At the r²SCAN level, orthorhombic B4NP3 (space group No. 25) shows a calculated largest eigenvalue gap in the neighborhood of the Fermi level of 0.911 eV and a calculated electronic gap between occupied and empty levels of 0.911 eV.
According to SCAN, a Ge_N center (next to 3 Al and 1 Sc) in trigonal ScAlN2 (space group No. 156) (1-in-18 replacement) has a calculated largest eigenvalue gap in the neighborhood of the Fermi level of 1.291 eV and a calculated electronic gap between occupied and empty levels of 0.689 eV.
According to r²SCAN+rVV10, a Sn_Sb center in rhombohedral BiSbSeTe2 (space group No. 160) (doped with 25% tin) has a calculated largest eigenvalue gap in the neighborhood of the Fermi level of 0.288 eV and a calculated electronic gap between occupied and empty levels of 0.000 eV.
According to PBE, monoclinic Ga4AlP3As2 (space group No. 8) has a calculated largest eigenvalue gap in the neighborhood of the Fermi level of 1.061 eV and a calculated electronic gap between occupied and empty levels of 1.061 eV.